{"formula": "2D heterojunction of monolayer PtSe2 and polar α-In2Se3-structured monolayer Al2Se3", "case": "commensurate 1×1 on 1×1 cell with the polar layer strained, on reversal of that layer's dipole to point toward PtSe2 instead of away", "xc": "rev-vdW-DF2 with spin-orbit coupling", "remark": "not checked against measurements", "change in the mean on-site electrostatic potential of PtSe2 referenced to that of the polar layer [V]": 1.747}